{"compound": "Cd2HgZn2Te5", "space_group": "R3m", "method": "r2SCAN", "directional harmonic mean hole mass ⟨1/mh*⟩⁻¹ [m_0]": 0.199}